SnZr2WS8 [#12]; PBEsol; density of states within about 0.4 eV of the Fermi level: 0.325 states/eV per atom
Sc2AlN3 [I-4m2]; MACE-MPA-0 (machine-learned potential) (remark: doubtful: it relaxed to a cell whose proportions differ from the given one's by over 8%); volume: 13.1 Å³ per atom
ZrSi [Cmmm]; LAK; theoretical band gap: 0.00 eV [expt.: ZrSi (phase not stated): band gap 0 eV (metallic, no gap)]
ordered Sn0.5Ge0.25Si0.25O2 [#47]; PBE; formation energy: -1.71 eV per atom
GaIn2P2As [#44]; PBEsol; lattice constant a: 4.102 Å; lattice constant b: 12.27 Å; lattice constant c: 5.818 Å; density: 4.947 g/cm³; mean distance to the nearest neighbour: 2.437 Å
BiSb3Se3Te3, sheet, +1% uniaxial strain in its plane, at right angles to a shortest lattice vector; PBE+D3(BJ) (remark: doubtful); ionization potential: 5.66 eV
ordered Ge0.5Si0.5O2 [#65], +1% uniaxial deformation along [010]; PET-MAD-S 1.6 (machine-learned potential); volume: 8.6 Å³ per atom
CuAu-ordered In0.5Ga0.5Sb; PET-MAD-S 1.6 (machine-learned potential); formation energy: -0.22 eV per atom